Calculated properties

We ran r2SCAN on NiBe3 (Pmma, No. 51) and found that its ΔH_f is -0.29 eV/atom.
When Cs2Ir8BeAl5Ge2 (I4/mmm) is calculated with r²SCAN+rVV10, the ΔH_f is -0.69 eV/atom.